Simulation summary

Ba4La4Cu4Ti4O23 in P4/mmm by r2SCAN+U => energy of formation -2.9 eV/atom
Ca<sub>3</sub>MnN<sub>3</sub> in R-3c, rhombohedral by r2SCAN meta-GGA => energy of formation -0.9 eV/atom
Lu16O23 in P1 by r2SCAN meta-GGA => energy of formation -3.8 eV/atom
Ca3MgSb3 in R3c by r2SCAN meta-GGA => energy of formation -1.0 eV/atom
CuBe2GaTe4 in I-4 by HSE06+D3 => energy of formation -0.4 eV/atom
Th<sub>3</sub>AsSe<sub>2</sub> in Immm, orthorhombic by r2SCAN meta-GGA => energy of formation -1.7 eV/atom
Ni<sub>2</sub>Te<sub>3</sub> in R-3c, rhombohedral by r2SCAN meta-GGA => energy of formation -0.2 eV/atom
Sc<sub>3</sub>Hf<sub>11</sub>C<sub>13</sub> in R-3m, rhombohedral by r2SCAN meta-GGA => energy of formation -1.0 eV/atom
Ca2Ir in Fd-3m by r2SCAN+rVV10 => energy of formation 0.0 eV/atom
PdHg<sub>3</sub> in Cmcm, orthorhombic by r2SCAN meta-GGA => energy of formation 0.0 eV/atom
BaSr(O2)2 in C2/m by r2SCAN meta-GGA => energy of formation -2.1 eV/atom
AcOsGe3 in Pm-3n by r2SCAN meta-GGA => energy of formation -0.4 eV/atom
BeSnF<sub>4</sub> in Pnma, orthorhombic by r2SCAN+rVV10 => energy of formation -3.0 eV/atom
Zn<sub>2</sub>ZrTiN<sub>4</sub> in Pc, monoclinic by HSE06 hybrid DFT => energy of formation -1.0 eV/atom
La<sub>2</sub>Ag<sub>2</sub>Ti<sub>2</sub>GeO<sub>10</sub> in I4/mmm, tetragonal by r2SCAN meta-GGA => energy of formation -2.7 eV/atom
BaMo6O12 in I4/m by HSE06 hybrid DFT => energy of formation -2.1 eV/atom